rearranged form of amorphous SiO2 with F, one impact of a neutral 50 eV Ar atom, incident along the normal, aimed at a point 0.1 Å from the highest Si atom, on a line that passes 0.89 Å from F 0.8 Å above the top and 0.10 Å from Si 0.4 Å below the top, slab at 0 K by PBEsol on r2SCAN geometries (remark: not checked against measurements; one trajectory, not a mean; a learned potential made the glass) -> reaction energy for initial slab + free projectile → relaxed slab + outgoing species at rest 5.80 eV